## orthorhombic Tl2CdTe2 (#36)
DFT (r2SCAN) results
electronic part of the relative permittivity (εel): 10.67

## orthorhombic Ca3Lu2Ni2 (#65)
DFT (r2SCAN) results
total magnetic moment per atom: 0.00 Bohr magnetons per atom

## orthorhombic K2AuBi (#63), temperature: 600, doping: 19
a relaxation time of 10 fs in r²SCAN results
maximum n-type power factor at 600 K (τ = 10 fs): 46.6 μW/(cm K²)
p-type PF_max (600 K, τ = 10 fs): 44.6 μW/(cm K²)

## tetragonal Li5Al6H5 (#139)
r²SCAN+rVV10 results
E_form: -0.23 eV atom⁻¹

## tetragonal SrCu2As2 (#129), face: (0 0 1)
a learned potential, on slabs that it relaxed and DFT didn't results
⟨γ⟩_Wulff (MLIP-relaxed slabs, not DFT-relaxed): 0.95 J/m2
percentage area of the dominant form in the equilibrium habit, from slabs optimised with a machine-learned interatomic potential and not DFT: 39 %
equilibrium morphology flatness from MLFF-optimised slabs without DFT re-optimisation: 1
Wulff shape elongation (MLIP-relaxed slabs, no DFT relaxation): 1.05
Wulff shape sphericity (MLIP-relaxed slabs, no DFT relaxation): 0.96
A({001})/A_total in the Wulff construction (slabs relaxed by MLIP only, not DFT): 4 %

## monoclinic Rb2MgTiO4 (#9)
DFT (r2SCAN) results
average volume per atom: 17.4 Å³ per atom

## RhPdPbSb (P3m1)
linear response in PBEsol results
total EPC strength: 0.60

## orthorhombic Fe2Se3 (#44)
DFT (r2SCAN) results
hole effective mass in the heaviest direction: 1.218 m_0
vertical energy spacing from the valence band edge to the next band below: 0.49 eV

## tetragonal LiGaSiTe4 (#82)
r²SCAN+rVV10 results
E_form: -0.44 eV atom⁻¹

## cubic NaScRhH6 (#216)
r²SCAN with the coupling to phonons results
Sommerfeld constant γ from r2SCAN: 5.81 mJ/(mol K²)

## hexagonal Pt3CdIn2 (#191)
DFT (r2SCAN) results
average volume per atom: 20.4 Å³ per atom

## orthorhombic Sc(SCN)S (#59)
r²SCAN+rVV10 results
total magnetic moment per atom: 0.00 Bohr magnetons per atom

## orthorhombic LuIrSi (#62), temperature: 1200
PET-MAD results
average linear CTE (300–1200 K, MD with a universal MLIP): 11.7 ppm/K
thermal expansion anisotropy (max − min over the cell axes) from 300 K to 1200 K in MD with a universal interatomic potential: 5.4 ppm/K

## triclinic P2TeO7 (#2)
rev-vdW-DF2 results
total magnetic moment per atom: 0.00 Bohr magnetons per atom

## Th2HfSi2 (P4/mbm)
DFT (r2SCAN) results
E_form: -0.65 eV atom⁻¹

## monoclinic Na3Cd2TaO6 (#12)
hybrid DFT (HSE06) results
theoretical direct band gap: 3.99 eV
theoretical fundamental gap including spin–orbit effects: 3.77 eV

## trigonal InTiO3 (#162)
hybrid DFT (HSE06) results
theoretical direct band gap: 4.08 eV
crystallographic density Dx: 4.52 g/cm3
decomposition energy (negative if stable): 4 meV per atom

## rhombohedral Zn3Al2Te6 (#146)
hybrid DFT (HSE06) results
theoretical Eg: 2.53 eV

## tetragonal Ca4SnS5 (#139)
a calculation of effective masses (r²SCAN on HSE06's structure, without spin-orbit coupling) results
remark: or more
largest principal value of the conduction-band effective mass tensor: 50 m_0
hole effective mass in the heaviest direction: 50 m_0

## tetragonal KCu2Se2 (#139)
r²SCAN+rVV10, from the optical spectrum results
plasma frequency ωp of the free electrons: 2.68 eV

## monoclinic Be2VO3F3 (#5)
DFT (LDA) results
remark: without LO-TO splitting
highest-frequency Γ mode without LO–TO splitting: 1086 cm-1

## trigonal SmThN2Cl (#156), temperature: 300
Boltzmann equation in PET-OMat, on a structure that the potential relaxed and DFT didn't results
average lattice thermal conductivity at 300 K from the Boltzmann transport equation with a machine-learned potential: 6.53 W/m·K
lattice thermal conductivity along the most conductive direction at 300 K from the Boltzmann transport equation with a machine-learned potential: 9.02 W/m·K
phonon thermal conductivity κph in the direction where it is lowest, from the Boltzmann equation with an ML potential at 300 K: 1.55 W/m·K
highest-to-lowest directional ratio of lattice thermal conductivity κl at 300 K obtained by solving the BTE with a machine learning potential (MLP): 5.81
orientation-averaged phonon thermal conductivity at 300 K excluding phonon-isotope scattering (BTE with MLIP force constants): 6.64 W/m·K
avg. phonon linewidth/frequency (300 K, BTE, ML potential): 1.5 %

## rhombohedral FeRhO3 (#148)
r²SCAN+U results
average volume per atom: 10.5 Å³ per atom

## orthorhombic IrSbS (#29)
r²SCAN+rVV10 results
E_form: -0.60 eV atom⁻¹

## monoclinic PbGa2Br8 (#12)
rev-vdW-DF2 results
E_form: -0.82 eV atom⁻¹

## monoclinic Lu2(NO2)Cl5 (#8)
the Bethe-Salpeter equation (on r²SCAN's bands) results
S1 exciton binding energy (BSE): 3.412 eV
exciton singlet–triplet splitting: 1229.5 meV

## trigonal Li2ThN2 (#147)
r²SCAN, averaged at 300 K results
direction-averaged hole mass: 1.04 m_0

## hexagonal Cs3NaHBr5 (#176)
the Bethe-Salpeter equation (on r²SCAN's bands) results
S1 exciton binding energy (BSE): 0.816 eV
energy of the first bright exciton relative to the lowest singlet exciton: 0.000 meV
energy of the first non-dark singlet exciton relative to the lowest singlet: 0.000 meV
total oscillator strength f_tot of the first bright exciton: 3.58 per nm³
oscillator strength of the first bright exciton along its strongest polarization direction: 10.7 per nm³
exciton singlet–triplet splitting: 871.5 meV

## orthorhombic Te2SeO7 (#31)
r²SCAN+rVV10 results
E_form: -0.94 eV atom⁻¹

## tetragonal TiTc2Al2 (#139)
DFT (PBEsol) results
total magnetic moment per atom: 0.00 Bohr magnetons per atom

## trigonal Ti4Cu2C2N (#164)
DFT (r2SCAN) results
total magnetic moment per atom: 0.00 Bohr magnetons per atom

## CuI (P-3m1)
hybrid DFT (HSE06) results
E_form: -0.38 eV atom⁻¹
experimental value: CuI (marshite, F-43m): formation enthalpy = -67.8 kJ/mol (298 K)